DFT results

## Sn$_{3}$PdY$_{3}$Ge$_{2}$ (P$\bar{6}$2m)
r2SCAN meta-GGA results
Fermi-level density of states: 0.51 per eV per atom

## Zn$_{2}$AuLa$_{3}$ (P4/mmm)
r2SCAN meta-GGA results
average volume per atom: 26.6 A^3/atom

## Mn$_{4}$RbS$_{8}$ (R$\bar{3}$m)
r2SCAN meta-GGA results
Rb 4p electron count per atom (filled states): 6.0
normalized first moment of the occupied Rb 4p projected density of states about E$_{F}$: -11.52 eV
Mn 3d electron count per atom (filled states): 5.3
normalized first moment of the occupied Mn 3d projected density of states about E$_{F}$: -3.92 eV
S 3p electron count per atom (filled states): 4.7
normalized first moment of the occupied S 3p projected density of states about E$_{F}$: -3.60 eV

## barium bromate (C2/c)
r2SCAN meta-GGA results
second-order elastic constant C$_{46}$: -3.7 GPa

## C$_{5}$H$_{8}$ClN$_{5}$O$_{6}$ (P$\bar{1}$)
r²SCAN+rVV10 results
electron density-of-states effective mass: 5.6 m0
CB effective density of states at 300 K: 3.4e+20 per cm³
energy separation to the next conduction band: 0.10 eV
effective mass (holes): 6.1 m0
hole density-of-states effective mass: 6.2 m0
VB effective density of states at 300 K: 3.9e+20 per cm³

## KThReN4 (P21/m)
r2SCAN meta-GGA results
hole eff. mass (a direction): 4.4 m0
b-axis hole effective mass: 6.5 m0

## AcCdKCl$_{6}$ (P$\bar{3}$1c)
r²SCAN+rVV10 results
Cd–Cl nearest-neighbor distance: 2.64 angstrom
Ac–Cl nearest-neighbor distance: 2.89 angstrom
K–Cl nearest-neighbor distance: 3.09 angstrom

## ZnAuBa$_{2}$Ge$_{2}$ (P$\bar{6}$m2)
r2SCAN meta-GGA results
reflectance trough wavelength: 440 nm
minimum reflectance of the dip: 26 %

## AgRhCa$_{4}$ (P4/mmm)
r2SCAN meta-GGA results
Ca 3d PDOS at E$_{F}$ (states/eV/Ca atom): 0.27
Rh 4d PDOS at E$_{F}$ (states/eV/Rh atom): 0.14
Ag 4d PDOS at E$_{F}$ (states/eV/Ag atom): 0.010

## AuMn$_{2}$S$_{4}$ (Fd$\bar{3}$m)
r2SCAN meta-GGA results
average Bader volume of Mn: 9.9 Å3
average Bader volume of Au: 23.5 Å3
average Bader volume of S: 22.0 Å3

## V$_{2}$CaK$_{2}$O$_{7}$ (P$\bar{1}$)
r2SCAN meta-GGA results
bulk modulus K: 34 GPa

## Ba3CoC4 (C2/m)
r2SCAN meta-GGA results
heat of formation: -0.07 eV per atom

## CrCuTl$_{2}$Br$_{6}$ (Fm$\bar{3}$m)
r²SCAN+U+rVV10 results
ΔE to next VB (same spin): 0.00 eV

## YGe (Cmcm)
r2SCAN meta-GGA results
average Bader volume of Y: 17.4 Å3
average Bader volume of Ge: 28.3 Å3

## NiSr$_{2}$Sb$_{2}$ (C2/m)
r²SCAN+rVV10 results
Sr 4d PDOS at E$_{F}$ (states/eV/Sr atom): 0.22
Ni 3d PDOS at E$_{F}$ (states/eV/Ni atom): 1.00
Sb 5s PDOS at E$_{F}$ (states/eV/Sb atom): 0.012
Sb 5p PDOS at E$_{F}$ (states/eV/Sb atom): 0.44

## KGaCl4 (Pnna)
r²SCAN+rVV10 results
second-order elastic constant C$_{11}$: 31.8 GPa
second-order elastic constant C$_{12}$: 12.5 GPa
second-order elastic constant C$_{13}$: 8.8 GPa
second-order elastic constant C$_{22}$: 20.3 GPa
second-order elastic constant C$_{23}$: 5.4 GPa
second-order elastic constant C$_{33}$: 28.2 GPa